Calculated properties

According to MACE-MPA-0 (machine-learned potential), Co4RuNi (No. 187) has a lowest optical phonon at the zone centre (negative if imaginary) of 75.19 cm⁻¹.

At the DFT-PBEsol level, Ba2AgNiSb2 (No. 187) shows a lowest optical phonon at the zone centre (negative if imaginary) of 52.40 cm⁻¹.

According to DFT-PBEsol, RuNi3 (No. 221) has a lowest optical phonon at the zone centre (negative if imaginary) of 194.9 cm⁻¹.

At the MACE-MPA-0 (machine-learned potential) level, Nb2NiCo3 (R-3m) shows a lowest optical phonon at the zone centre (negative if imaginary) of 52.43 cm⁻¹.